{"formula": "Al2Ga2AsSb3", "sg": "Pm", "case": "neutral Sb_As defect (next to 1 Al and 3 Ga), 32-atom cell", "xc": "HSE06", "computed widest gap near the Fermi level [eV]": 1.317, "computed gap between filled and empty levels [eV]": 1.317}
{"formula": "Pd8Ge", "sg": "I4/mmm", "case": "neutral Pd vacancy (next to 2 Ge and 10 Pd), 27-atom cell, Pd-rich", "xc": "HSE06", "remark": "doubtful: it includes the strain energy of another functional's geometry", "defect formation energy [eV]": 0.76}
{"formula": "Sr2Nb2O7", "sg": "C2/m", "case": "(110) surface, 11.2 Å film", "xc": "r2SCAN+D3(BJ)", "computed band gap [eV]": 4.52, "experimental value": "bulk Sr2Nb2O7 ((110) layered perovskite, Cmc21): band gap 4.1 eV"}
{"formula": "TaYN2O", "sg": "Ima2", "xc": "PBEsol", "bulk modulus [GPa]": 225}
{"formula": "Au2Rh7La3", "sg": "C2/m", "xc": "HSEsol", "density of states within about 0.4 eV of the Fermi level [states/eV per atom]": 0.494}
{"formula": "(110) Rh2WMg surface", "sg": "P4/mmm", "case": "4.0 Å film", "xc": "r2SCAN+SOC", "work function [eV]": 4.50}
{"formula": "Nb5Pt4Cu", "sg": "P4/mmm", "case": "neutral Nb-on-Pt antisite (site 1 of 2), 40-atom cell, from the pure elements", "xc": "PET-OMAD-S (machine-learned potential)", "defect formation energy [eV]": 2.14}
{"formula": "LaSrSi3", "sg": "Cmcm", "xc": "PET-MAD-S 1.6 (machine-learned potential)", "remark": "without LO-TO splitting", "top optical phonon [cm⁻¹]": 425}
{"formula": "(110) AlPdZr2 surface", "sg": "P4/mmm", "case": "10.6 Å film", "xc": "MACE-MPA-0 (machine-learned potential)", "surface energy [J/m²]": 1.59}
{"formula": "(10-10) NiPd2Te6 surface", "sg": "P-31m", "case": "11.9 Å film", "xc": "HSE06", "remark": "doubtful", "density of states within about 0.2 eV of the Fermi level [states/eV per atom]": 0.393}
{"formula": "SnZn2Mg2SiO8", "sg": "C2/m", "xc": "SevenNet-0 (machine-learned potential)", "bulk modulus [GPa]": 149}
{"formula": "CuBS2", "sg": "I-42d", "case": "Pd substituting for Cu, 1 in 8", "xc": "PBEsol", "remark": "doubtful: the moment doesn't fit the electron count, so bands are partly filled on this k-mesh", "net spin moment of the cell [μB]": 0.850, "largest spin moment on one atom [μB]": 0.318}